First-principles data

According to PBEsol, HfNiAl (P-62m) has a DOS within ~0.2 eV of E_F of 0.423 states/eV per atom.

According to r²SCAN+rVV10, a 2D form of SiC (silicon carbide) (R3m) (layer count 1) has an E_vac − E_VBM of 5.19 eV. Measurements on SiC (cubic, F-43m) find an ionisation energy of 7 eV (photoemission threshold).

According to r²SCAN, a (100) surface slab of CoSn₂ (cobalt distannide) (about 13 Å thick, with zirconium in place of the outermost tin) has a work function Φ of 3.03 eV.

According to HISS, Mg₂CdTe₃(010) surface (Cc) (t_film = 13.7 Å) has a theoretical band gap E_g of 3.19 eV.

At the r²SCAN level, Ag on the Cu site (AgCu) in Cu₂CdSiSe₂Te₂ (Fmm2) (Ag doping level: 6.25%) shows a theoretical largest spacing between adjacent energy levels near the Fermi level of 0.556 eV and a theoretical gap between the highest occupied and lowest unoccupied levels of 0.556 eV.

At the PBEsol level, FrAlGe(101) surface (P4/nmm) (t_film = 7.9 Å) shows a DOS within ~0.2 eV of E_F of 0.093 states/eV per atom.

At the HSE06 level, As on the S site (AsS) (site 1 of 3) in La₃CrAlS₇ (P6₃) (1 out of 14) shows a theoretical largest spacing between adjacent energy levels near the Fermi level of 1.010 eV, a net spin magnetisation per cell of 7 μB and a largest single-site spin moment (m_max) of 3.369 μB.

At the PBEsol level, Mn₃Co₅Ni₂(110) surface (P4/mmm) (t_film = 5.2 Å) (remark: not the ground state) shows a work function Φ of 4.64 eV.